Task: estimate the r2SCAN+D3(BJ) result for As₄SeS₃Br₄ [Cm, No. 8] (remark: doubtful: the cell and its end members may not have kept one structure).
Answer: ΔH_mix relative to AsSeBr (P21/m) and AsSBr (P21/m) -2.037 meV atom⁻¹